DFT results

beta-silver aluminate | r²SCAN with spin–orbit coupling (remark: The undoped crystal's own electrons and holes change the coefficient by 10 μV/K or more up to 10¹⁸ per cm³ at 900 K, and the second set's often at heavier doping and lower temperature too. Those values hang on the gap, and on giving electrons and holes the same relaxation time. r2SCAN usually makes a gap too narrow. HSE06 gives these bands a gap of 2.35 eV) | σaa/τ at zero doping and T = 900 K: 0.0065 ×10¹⁸ per Ω m s | σb/τ (undoped, 900 K): 0.0089 ×10¹⁸ per Ω m s | undoped electrical conductivity over relaxation time along the c axis at 900 K: 0.0081 ×10¹⁸ per Ω m s
SrCaMgAsP in Cmc2_1, #36 | HSE06 with spin–orbit coupling | σaa/τ at zero doping and T = 900 K: 0.00020 ×10¹⁸ per Ω m s | σb/τ (undoped, 900 K): 4.2e-05 ×10¹⁸ per Ω m s | undoped electrical conductivity over relaxation time along the c axis at 900 K: 0.00010 ×10¹⁸ per Ω m s